Calculated properties

CdMg23Sr6 (Fm-3m)
functional: r2SCAN, Reuss's bound at 300 K
Reuss bulk modulus KR at 300 K (r2SCAN): 28.6 GPa